Computed values

compound; system; theory; remark; mean ICOHP per Cl-Co bond, added Cl with 2 Co neighbors [eV]; average Cl–Co ICOBI of added Cl atoms coordinated to 2 Co
initially bare Co(0001), after adsorbing 19.0 Cl per nm²; 0.63 nm² cell; r²SCAN+rVV10; "a lower structure may exist; a rebuilt layer, which a real surface needn't reach; from a provisional projection"; -2.13; 0.39